Calculated properties

monoclinic OsRbCsO2F4 (#8) / DFT-r2SCAN / E_f -2.24 eV per atom
cubic intermetallic V6AlSn (#200) / MACE-MPA-0 (machine-learned potential) / volume per atom 14.6 Å³ per atom
monoclinic SnSi6C (#6), under biaxial strain of -2.25% in the (100) plane, other dimensions fixed / GFN1-xTB (tight binding) (remark: without LO-TO splitting) / top zone-centre optical mode 650 cm⁻¹
tetragonal cadmium zinc sulfide (CdZnS2) (#122) / mBEEF / theoretical bandgap energy 2.28 eV
orthorhombic intermetallic Ti6Cd2Cu (#69), [010] axis strained uniaxially by +2.25% / HISS / density of states N(E) averaged over approximately E_F ± 0.2 eV 0.327 states/eV per atom
monoclinic potassium tin magnesium telluride (K2SnMg2Te4) (#12), using the Tl2SnMg2Te4 cell parameters / DFT-r2SCAN / theoretical lowest direct band-gap energy E_dir 1.399 eV
tetragonal intermetallic Y2TiRh3 (#123) / r2SCAN+SOC / density of states N(E) averaged over approximately E_F ± 0.2 eV 0.598 states/eV per atom
tetragonal indium aluminum phosphide (InAlP2) (#122), +1.5% isotropic strain within the (001) plane / DFT-HSE06 / volume per atom 23.2 Å³ per atom
tetragonal intermetallic TiNiIrSn (#119), using the TiIrRhSn cell parameters / r2SCAN+rVV10 / maximum local spin moment 0.608 μ_B
trigonal AlBaAs2O8 (#164), using the BaAlP2O8 cell parameters / DFT-HSE06 (remark: without LO-TO splitting) / top zone-centre optical mode 1085 cm⁻¹
ZrWMo (I4mm) / DFT-PBEsol (remark: without LO-TO splitting) / top zone-centre optical mode 250 cm⁻¹
cubic intermetallic MgYAu2 (#225) / DFT-r2SCAN (remark: without LO-TO splitting) / top zone-centre optical mode 209 cm⁻¹
trigonal Zn6Hg2S5Se3 (#156) / DFT-PBEsol / lowest Γ-point phonon frequency excluding acoustic modes (imaginary reported as negative) 14.62 cm⁻¹
Sc3In2AlN6 (P2/m) / DFT-r2SCAN / a 5.525 angstrom / b lattice parameter 3.166 angstrom / lattice constant c 7.799 angstrom / ρ 5.789 g/cm^3 / average nearest-neighbour interatomic distance 2.205 angstrom / β angle of the conventional unit cell 90.30 °
tetragonal nickel copper silicide (NiCu2Si) (#139) / r2SCAN+rVV10 / density of states N(E) averaged over approximately E_F ± 0.2 eV 0.344 states/eV per atom / avg. Fermi velocity v_F 6.735 10⁵ m/s
orthorhombic barium strontium magnesium arsenide (BaSrMgAs2) (#36) / DFT-r2SCAN / lowest Γ-point phonon frequency excluding acoustic modes (imaginary reported as negative) 62.76 cm⁻¹ / ε_∞ (isotropic average) 7.726 / long-wavelength index of refraction (isotropic average) 2.780